Compound, Space group, Theory, Remark, Result
Zr3Cu2Zn7, R-3m, DFT (r2SCAN), -, elastic constant (C11) 192 GPa; elastic constant (C12) 80.9 GPa; elastic constant (C13) 88.9 GPa; elastic constant (C33) 198 GPa; elastic constant (C44) 67.7 GPa; elastic constant (C14) 0.6 GPa
Sc2NiPd, P4/mmm, DFT (r2SCAN), -, unscreened plasma energy of free electrons 6.54 eV; lowest plasmon 11.99 eV; plasmonic quality −ε1/ε2 at 633 nm 0.24; sunlight absorbed by an opaque piece 40 %; daylight through a 10 nm film 46 %; width of hyperbolic range 0.00 eV
Rh7Ga3, C2/m, DFT (r2SCAN), -, unscreened plasma energy of free electrons 3.52 eV; least unscreened plasma energy over polarisations 2.41 eV; lowest plasmon 18.72 eV; plasmonic quality −ε1/ε2 at 633 nm 0.24; sunlight absorbed by an opaque piece 33 %; daylight through a 10 nm film 15 %
Sr2AgF6, P-1, DFT (r2SCAN), -, elastic constant (C44) 24.2 GPa; elastic constant (C55) 31.5 GPa; elastic constant (C66) 29.5 GPa; elastic constant (C14) -4.7 GPa; elastic constant (C15) 1.8 GPa; elastic constant (C16) 2.5 GPa
Nb2VIr, Ama2, DFT (r2SCAN), -, field gradient Vzz (V) 0.72 ×10²¹ V/m²; field gradient's asymmetry (V) 0.72; quadrupole coupling size (V) 0.900 MHz; highest NQR line (V) 0.182 MHz
CoRuAl2, Fm-3m, DFT (r2SCAN), "metallic, and in good metals electrons carry most of the heat", electronic thermal conductivity by Wiedemann Franz at 300 K 220 W/(m K); bulk over shear modulus 1.44; longitudinal sound speed 7.03 km/s; transverse sound speed 4.22 km/s; mean sound speed 4.67 km/s; Debye temperature 600 K; minimum lattice thermal conductivity 1.6 W/(m K)
Pd4PtAu4, I4/mmm, DFT (r2SCAN), -, formation energy -0.06 eV per atom
C16H20S2Si2, P21/c, r2SCAN+rVV10, -, elastic constant (C46) -0.7 GPa